DFT results

We ran rev-vdW-DF2//r²SCAN+rVV10 on the reaction N-H* + Ru(PhEt)(Et-chd) → N-Ru(Et-chd)(PhEt·H)* (Ru(PhEt)(Et-chd) = (1-ethyl-1,4-cyclohexadiene)(ethylbenzene)ruthenium) at a full inhibitor layer of acetylacetone (enol) (bound by Hacac + NH2* → C5H7O2* + NH3; 3.4 per nm²) on a-Si3N4 surface bearing 4.3 NH2 groups and 4.3 NH groups per nm² (lateral cell area: 1.16 nm²) (remark: not checked against measurements; crowded by its periodic images; from a constrained structure, not a true saddle; its edge-sharing tetrahedra may be unusually reactive; one patch of a glass that a learned potential made; the slab has a lower form) and found that its activation barrier from the adsorbed state is 8.25 eV. We ran HSE06-D3(BJ)//r²SCAN+rVV10 on the etch step (*O)2SnF2 + H2O(g) → (*O)SnF2(OH) + *OH (H2O breaking the Sn-O back bond; once the site has reacted with 1 HF; Sn in place of the reacting Si atom; the site also has a dative bond to *OH) on (101) surface of α-cristobalite SiO2 with a single-silanol density of 4.9 nm⁻² (periodic slab with a lateral area of 1.63 nm²) (remark: r2SCAN+rVV10 missed its lab check on barriers; the saddle covers only part of the step) and found that its activation energy from the adsorbed state is 1.55 eV, its energy of the transition state with respect to the infinitely separated reactants is 0.55 eV and its backward activation energy E_a,b is 0.76 eV. When the ligand transfer F* + BBr3 → Br* + BFBr2, which hands Br to a top Hf atom (originally bonded to 5 F and 3 O) on fluorinated monoclinic HfO2(-111), with 18.3 F per nm² (1.31 nm² cell) is calculated with r²SCAN+rVV10 (remark: this method missed its lab check on barriers; a lower path may exist; a surface atom is also pulled from its site; the starting site has a lower form; the surface is metastable, as it has a lower form), the activation energy from the adsorbed state is 0.87 eV, the E_TS − E_separated reactants is 0.41 eV and the reverse reaction barrier with the products still adsorbed is 0.56 eV. When the reaction Si3H8(g) → SiH(SiH3)2* + H* (dissociative adsorption) at the two atoms of one dimer (bare Si and bare Si) on Cl-terminated Si(001)-2×1 (except at the reaction site) (periodic cell with a 2.36 nm² cross section) is calculated with rev-vdW-DF2//r²SCAN+rVV10 (remark: r2SCAN+rVV10 missed its lab check on barriers), the activation energy from the adsorbed state is 0.25 eV, the barrier height measured from the separated reactants is -0.55 eV, the barrier ΔE‡ to the back reaction is 1.85 eV and the overall activation energy (maximum energy increase from any state to any later state) is 0.25 eV. We ran rev-vdW-DF2//r²SCAN+rVV10 on the reaction [C2H3O2]* + WCl5 → Cl* + [C2H3O2]WCl4* at a full inhibitor layer of acetic acid (bound by AcOH → C2H3O2* + ½ H2; 7.4 per nm²) on bare W(110) (1.48 nm² cell) (remark: not checked against measurements; from a constrained structure, not a true saddle; the adsorbed precursor is ionized, so this holds only at about one per cell) and found that its activation barrier from the adsorbed state is 4.28 eV. We ran r²SCAN+rVV10 on the reaction Cl* + H* → HCl(g) (recombinative desorption) at two neighbouring atoms of a step's edge (Si-Cl and Ge-H) on Si(001)-(2×1) with SB steps lacking rebonded edge atoms and H passivation away from the reaction site (4.73 nm² slab cell) (remark: this method missed its lab check on barriers; a spin crossing wasn't calculated; a state with two lone dangling bonds may have a lower, spin-polarized form; its electronic state is in doubt; no saddle was found) and found that its forward reaction barrier, E_a,fwd is 2.84 eV. We ran r²SCAN+rVV10 on the reaction SiMe3(NHSiMe3) → C6H18NSi2* + H* (by C-H scission; SiMe3(NHSiMe3) = hexamethyldisilazane) on bare copper(111) (lateral cell area: 0.88 nm²) (remark: this method missed its lab check on barriers; crowded by its periodic images) and found that its activation barrier from the adsorbed state is 1.28 eV and its energy of the transition state with respect to the separated reactants is 0.46 eV. We ran RPBE//r²SCAN+rVV10 on the reaction Ru(dmbd)(CO)3 → Ru(dmbd)(CO)2* + CO* (dissociative adsorption; dmbd = 2,3-dimethylbutadiene) on clean (110) surface of Mo (1.12 nm² slab cell) (remark: r2SCAN+rVV10 missed its lab check on barriers) and found that its activation energy from the adsorbed state is 0.36 eV, its E_TS − E(separated reactants) is -2.01 eV and its ΔE‡_rev is 0.19 eV. We ran r²SCAN+rVV10 on the reaction O-H* + O-AlCl2* → (O)2AlCl* + HCl (later ligand exchange; following O-H* + AlCl3 → O-AlCl2* + HCl; the grafted Al is bonded to one O and two OH of the surface) on hydroxylated α-Al2O3(0001) surface (15.3 bridging OH nm⁻²) (1.37 nm² slab cell) (remark: this method missed its lab check on barriers; the saddle covers only part of the step) and found that its forward reaction barrier, E_a,fwd is 0.53 eV, its reverse activation barrier measured from the adsorbed final state is 0.14 eV and its overall energy barrier including desorption (largest rise from any state to a later one) is 0.87 eV. We ran RPBE//r²SCAN+rVV10 on the etch step (*C)3Si(OH) + H2O(g) + H2O(g) → (*C)2Si(OH)2 + *CH + H2O(g) (H2O breaking the Si-C back bond, with a second H2O as the proton's relay) on 4H-SiC(0001), with one OH on each top Si atom (0.98 nm² cell) (remark: r2SCAN+rVV10 missed its lab check on barriers; a higher saddle may lie on the way; on the hexagonally stacked one of this polytype's two terraces; the saddle covers only a later part of the step) and found that its activation energy from the adsorbed state is 5.55 eV and its energy of the transition state with respect to the infinitely separated reactants is 5.33 eV. When the reaction Hf(NMe2)3* → Hf(NMe2)2* + NMe2* (further dissociation; following Hf(NMe2)4 → Hf(NMe2)3* + NMe2*; the grafted Hf is bonded to three O of the surface) on bare anatase TiO2(101) (1.16 nm² cell) is calculated with RPBE//r²SCAN+rVV10 (remark: not checked against measurements), the forward reaction barrier, E_a,fwd is 2.17 eV, the ΔE‡_rev is 1.79 eV and the overall activation energy, largest rise from any state to a later one is 2.53 eV. We ran RPBE//r²SCAN+rVV10 on the reaction In (second layer) + Ge (top layer) → In (top layer) + Ge (second layer) (direct exchange between the top two layers; the two bonded atoms swap places directly, with no adatom or vacancy to help) on clean Ge(001)-2×1 (2.56 nm² cell) (remark: not checked against measurements) and found that its transition-state energy relative to an intermediate is 0.39 eV, its ΔE‡_rev is 0.86 eV and its overall activation energy, largest rise from any state to a later one is 0.46 eV. When the etch step (*Ge)(*GeH)2GeH + HF(g) + HF(g) → (*Ge)(*GeH)2GeF + HF(g) + H2(g) (HF replacing H, with a second HF as the proton's relay) on Ge(110) with a single hydrogen atom chemisorbed on each first-layer germanium atom (periodic slab with a lateral area of 1.36 nm²) is calculated with HSE06-D3(BJ)//r²SCAN+rVV10 (remark: r2SCAN+rVV10 missed its lab check on barriers), the activation energy from the adsorbed state is 1.46 eV, the energy of the transition state with respect to the infinitely separated reactants is 0.98 eV and the E(TS) − E(adsorbed products) is 1.68 eV.